Computed values

## MoSi$_{12}$As$_{6}$ (space group R$\bar{3}$)
DFT (r2SCAN) results
calculated bandgap: 0.00 eV

## SrAgP (space group P6$_{3}$/mmc)
DD-RSH-CAM with spin-orbit coupling results
calculated bandgap: 0.91 eV